Simulation summary

NbMo2C [Cmcm], in the NbV2C lattice by r²SCAN -> calculated band gap 0.00 eV
ordered Sr0.8Ca0.2S [I4/mmm] by evGW@r2SCAN -> calculated band gap 4.37 eV
ordered PtSe0.5S1.5 [P-3m1] by HSE06+D3(BJ) -> calculated band gap 0.87 eV
HfZrZnIn [P4mm], in the HfTiZnIn lattice by HSE03 -> calculated band gap 0.00 eV
CoAl7 [Fm-3m], in the CoPd7 lattice by LDA -> calculated band gap 0.00 eV
RbCs4AuP2 [R-3m] by HSE06 -> calculated band gap 1.28 eV
LaAuZnGa2 [I-4m2] by PBEsol+SOC -> calculated band gap 0.00 eV
L12 TiAl3, (001) biaxial strain, ε∥ = +1%, ε⊥ = 0 by HSE03 -> calculated band gap 0.00 eV [experimental value: unstrained TiAl3 (phase not stated): band gap = 0 eV (metallic, no gap)]
Sr2RhZn [R3m] by r²SCAN -> calculated band gap 0.00 eV
CS2 [Cmce], 6 GPa by GLLB-SC -> calculated band gap 3.29 eV
Cs2PbBr4 [C2/m], +2% isotropic strain within the (010) plane by HSE06 -> calculated band gap 3.84 eV
zinc-blende BeO, (001) biaxial strain, ε∥ = +3%, ε⊥ = 0 by MVS -> calculated band gap 7.58 eV [experimental value: unstrained BeO (P63mc): band gap = 10.59 eV (ground-state structure, not zinc-blende; at Γ)]
CdO [R3m], -1% uniaxial strain along [0001] by HSE06 -> calculated band gap 1.07 eV [experimental value: unstrained CdO (Fm-3m): optical gap = 2.5 eV]
2H-SiC [P63mc] by SCAN+rVV10 -> calculated band gap 2.62 eV [experimental value: band gap = 3.2 eV (2H)]
ordered Cd0.75Mg0.25S0.75Se0.25 [R3m] by HSE06 -> calculated band gap 2.46 eV
InAl2B2N5 [Imm2] by DSH -> calculated band gap 3.96 eV
CsLi2Cl3 [Immm] by r2SCAN0+SOC -> calculated band gap 7.91 eV
V2MoAu [P4/mmm], in the Ti2MoAu lattice by HSEsol -> calculated band gap 0.00 eV
Ti2Ge5C7 [R3m], -1.2% biaxial strain in the (0001) plane by r2SCAN+D3(BJ)-ATM -> calculated band gap 0.88 eV
SrCaMgS3 [C2/c], in the SrCaMgSe3 lattice by evGW@r2SCAN -> calculated band gap 4.42 eV
SrRhNiGa2 [I-4m2] by PBEsol -> calculated band gap 0.00 eV
Cu3NbSeTe3 [R3m] by TPSSh -> calculated band gap 1.48 eV
Ca3S2Se [Immm] by r2SCAN0 -> calculated band gap 4.17 eV
GaSbSeTe2 [C2/m] by r2SCAN+rVV10 (remark: doubtful: the gap is so narrow that the bands may be crossed or inverted) -> calculated band gap 0.09 eV
Ba2SrO3 [Cmcm] by mBEEF -> calculated band gap 3.28 eV
Sc2TiO5 [Cmcm] by LAK -> calculated band gap 3.82 eV
rhombohedral Ca3SiO5 [R3m], -0.5% uniaxial strain along [0001] by M06-2X -> calculated band gap 7.06 eV
SrAg4Sb2 [R-3m], +1% uniaxial strain parallel to [11-20] by HSE06 -> calculated band gap 0.00 eV
Mo2InC [R3m] by HSE06 -> calculated band gap 0.00 eV
ordered WIn0.5Ga0.5O4 [Imm2], 3 GPa by HSE12 -> calculated band gap 0.00 eV
ordered LiCl0.5Br0.5 [P-4m2], 1 GPa by DD-r2SCANH -> calculated band gap 8.51 eV
BaBi2O4 [C2/m], 6 GPa by r2SCAN+D3(BJ) -> calculated band gap 2.89 eV